Simulation summary

TaNbSe8 [P422], +2.4% biaxial strain in the (001) plane; GGA-PBEsol; mean density of states in a window of roughly ±0.2 eV centred on EF 0.267 states/eV per atom; strain energy 10.08 meV/atom; avg. in-plane stress (+ = tension) 2.937 GPa
TiNbCo4Al2 [P-4m2], +1% biaxial strain in the (001) plane, other dimensions held; GGA-PBEsol (remark: doubtful: the average over energy may be far from the value at the Fermi level itself, and can even change the other way); mean density of states in a window of roughly ±0.2 eV centred on EF 0.912 states/eV per atom
SrCo2P2 [I4/mmm]; GGA-PBE; mean density of states in a window of roughly ±0.2 eV centred on EF 0.694 states/eV per atom; spin polarization around the Fermi energy 32.70 %; maximum site-projected spin moment 0.334 μ_B
simple cubic antimony; GGA-PBE; mean density of states in a window of roughly ±0.2 eV centred on EF 0.501 states/eV per atom; average electron speed at the Fermi level 15.67 10⁵ m/s